First-principles data

Task: estimate the hybrid DFT (HSE06) result for orthorhombic SrAgIn₂ in No. 63.
Answer: density of states within about 0.4 eV of the Fermi level 0.312 states/eV per atom

Task: estimate the r²SCAN+rVV10 result for S-site As (As_S) (site 2 of 3) in hexagonal Y₃CuSiS₇ in No. 173 (1 in 14) (remark: doubtful: it includes the strain energy of another functional's geometry).
Answer: substitution energy 3.0 eV

Q: What does AM05 give for GaAl3P2Sb2 in Cm?
A: The calculated smallest direct gap is 0.764 eV.

Task: estimate the BEEF-vdW result for a neutral B vacancy (V_B) in tetragonal Ru₄Al₃B₂ in No. 123 (36-atom cell).
Answer: density of states within about 0.4 eV of the Fermi level 0.418 states/eV per atom

Q: What does rVV10 give for Hf-site Cu (Cu_Hf) in 1T-HfS₂ (1 in 9) (remark: doubtful)?
A: The net spin moment of the cell is 0.309 μB and the largest spin moment on one atom is 0.065 μB.

Task: estimate the TM result for a freestanding sheet of rhombohedral Li₂OsCl₆ in No. 148 (2 layers).
Answer: density of states within about 0.2 eV of the Fermi level 0.634 states/eV per atom, spin polarisation near the Fermi level -100 % and largest spin moment on one atom 1.471 μB

Q: What does r²SCAN+D3(BJ)-ATM give for O-site N (N_O) (site 4 of 4) in orthorhombic SrGa₂B₂O₇ in No. 63 (3.57% N)?
A: The net spin moment of the cell is 1 μB and the largest spin moment on one atom is 0.487 μB.

Q: What does optB88-vdW give for cubic MoGe in No. 198?
A: The volume is 16 Å³/atom.

Task: estimate the MACE-MPA-0 (machine-learned potential) result for monoclinic Ru₃Co₅Ni₂ in No. 8.
Answer: elastic Debye temperature 484.5 K

Task: estimate the hybrid DFT (HSE06) result for the (010) face of monoclinic CdSnAsSb in No. 9 (17.9 Å film).
Answer: electron affinity 4.2 eV

Task: estimate the r²SCAN+SOC result for the (010) face of monoclinic Ca₃PdCu in No. 11 (6.3 Å film).
Answer: calculated band gap 0.0 eV

Task: estimate the DFT (PBEsol) result for the (11-20) face of rhombohedral W₄Mo₃ in No. 160 (4.4 Å film).
Answer: density of states within about 0.2 eV of the Fermi level 1.015 states/eV per atom

Q: What does r²SCAN+SOC give for the (110) face of L10 TaIr (6.0 Å film)?
A: The work function is 4.7 eV.

Q: What does DFT (r2SCAN) give for tetragonal BaPdGeSi₂ in No. 107?
A: The density of states within about 0.2 eV of the Fermi level is 0.345 states/eV per atom.

Q: What does MACE-MPA-0 (machine-learned potential) give for spinel Mg₂VO₄?
A: The shear modulus (Hill average) is 74.23 GPa, the Young's modulus (Hill average) is 192.1 GPa, the elastic constant C11 is 232.7 GPa, the elastic constant C12 is 117.0 GPa, the elastic constant C44 is 87.71 GPa and the Poisson's ratio (Hill average) is 0.294.

Q: What does hybrid DFT (HSE06) give for Hg-site Al (Al_Hg) in tetragonal AgHg₂TlS₄ in No. 121 (1 in 8)?
A: The calculated widest gap near the Fermi level is 0.487 eV and the calculated gap between filled and empty levels is 0.000 eV.